Calculated properties

1. tetragonal tungstia in P4/nmm, no. 129, Fe replacing W, 12.5% Fe-doped: PBEsol+SOC net spin moment of the cell 3.904 μB, largest spin moment on one atom 1.788 μB, largest orbital moment on one atom, in size 0.025 μB
2. monoclinic barium carbonate, B replacing C, on 1 of 8 sublattice sites: DFT (PBEsol) net spin moment of the cell 0.980 μB, largest spin moment on one atom 0.187 μB
3. scheelite-type barium tungsten oxide, Rb replacing Ba, on 1 of 4 sublattice sites: DFT (r2SCAN) net spin moment of the cell 1 μB, largest spin moment on one atom 0.104 μB
4. MgCdZn4S6 in R3, neutral Cd vacancy, 48-atom cell: vdW-DF-C09 (remark: doubtful: the moment doesn't fit the electron count, so bands are partly filled on this k-mesh) net spin moment of the cell 1.403 μB, largest spin moment on one atom 0.269 μB